According to r2SCAN, monoclinic Al1 K1 O7 P2 (P21/c, monoclinic) has a formation energy of -2.72 eV/atom.

According to r²SCAN+rVV10, orthorhombic As1 Ba2 Ga1 Te5 (Pnma, orthorhombic) has a volume of 34.9 Å³/atom.

According to r²SCAN+U, Ba3ScNp2O9 (Cm) has a computed band gap of 1.53 eV.

According to r2SCAN, orthorhombic Ga1 Pt5 (Cmmm, orthorhombic) has an electrons per atom (filled shells, Pt 5d) of 8.9, a band centre from the Fermi level (filled shells, Pt 5d) of -3.49 eV, an electrons per atom (filled shells, Ga 4s) of 1.2, a band centre from the Fermi level (filled shells, Ga 4s) of -7.73 eV, an electrons per atom (filled shells, Ga 4p) of 2.2 and a band centre from the Fermi level (filled shells, Ga 4p) of -5.10 eV.

At the r2SCAN level, triclinic C14H12N2O4Pb (P-1, triclinic) shows a r2SCAN gap without the coupling of 2.77 eV.

According to r2SCAN, cubic Sn1 Ti3 (Pm-3m, cubic) has a reflectance (450 nm) of 50 %, a reflectance (550 nm) of 55 %, a reflectance (633 nm) of 55 % and a reflectance (650 nm) of 56 %.

According to r2SCAN, monoclinic Cd1 Cs2 F6 Tl2 (C2/m, monoclinic) has an electron density of states mass of 1.4 m_e, an effective density of conduction states at 300 K of 4.1e+19 per cm³, a distance to the next conduction band of 0.45 eV, a hole mass of 4.4 m_e, a hole density of states mass of 5.3 m_e and an effective density of valence states at 300 K of 3.1e+20 per cm³.

According to r2SCAN, Na2ClF (P4/nmm) has a distance to the next valence band of 0.00 eV.